DFT results

According to r2SCAN, the AlTaO4/Si3Ge heterojunction (remark: a learned potential made the glass; this method failed its lab check) has an insulator density of 5.260 g/cm³ and an insulator's optical permittivity of 3.216.